First-principles data

## Li$_2$AgSn (Fm$\bar{3}$m, no. 225), (110) surface, 9.2 Å thick film
optB88-vdW results
density of states within about 0.2 eV of the Fermi level: 0.402 states/eV per atom

## β-Cu$_2$P$_2$O$_7$ (C2/m, no. 12), (110) surface, 15.6 Å thick film
DFT (PBE) results
remark: doubtful
density of states within about 0.2 eV of the Fermi level: 0.115 states/eV per atom
spin polarisation near the Fermi level: -13.87 %